rhombohedral Sc2In2S (scandium indium sulfide) (R-3m) | DFT (PBEsol) | volume: 21.8 Å³ per atom
monoclinic Al3Ga3NP3As2 (Pm) | PET-MAD-S 1.6 (machine-learned potential) | bulk modulus: 84 GPa
orthorhombic Ru-Pt-Al compound Ru2PtAl3 (Cmmm), neutral nitrogen interstitial, periodic cell with 24 atoms | HISS+SOC | density of states within about 0.4 eV of the Fermi level: 0.107 states/eV per atom
hexagonal Ni-Sn compound NiSn3 (0001) surface (P6_3/m), film thickness 7.9 Å | r2SCAN meta-GGA | mean distance to the nearest neighbour: 2.625 Å | distance between the film's outermost nuclei: 6.038 Å | shortest distance between two atoms: 2.555 Å
Ni6BSn2 (Fm-3m), neutral Ni vacancy, 36-atom cell, from the pure elements | DFT (PBEsol) | formation energy: 0.96 eV
arsenopyrite-type FeAsTe (010) surface, film thickness 6.0 Å | DFT-LDA (remark: doubtful: it includes the strain energy of another functional's geometry) | surface energy: 1.45 J/m²
monoclinic Ba-Ga-Bi compound Ba5Ga2Bi5 (110) surface (C2/m), film thickness 13.4 Å | HSE06 hybrid DFT | work function: 3.06 eV
C15 NbCo2, rhodium replacing niobium, sublattice concentration 1/8 | DFT (PBEsol) | substitution energy: -0.16 eV
Pd4Au4Bi (I4/mmm), (100) surface, 8.7 Å film | r²SCAN+SOC | work function: 4.71 eV
Ti2O3 (titanium oxide), (11-20) thin film, ca. 8 Å thick | HSE06 hybrid DFT (remark: doubtful) | computed smallest direct gap: 0.497 eV
orthorhombic LaHCl2 (Cmcm) | SevenNet-0+D3(BJ) (machine-learned potential) (remark: doubtful: it relaxed to a cell whose proportions differ from the given one's by over 8%) | volume: 21.0 Å³ per atom
rhombohedral Ga6AlAs5Sb2 (R3m) | HSE06 hybrid DFT | computed widest gap near the Fermi level: 0.382 eV | computed gap between filled and empty levels: 0.382 eV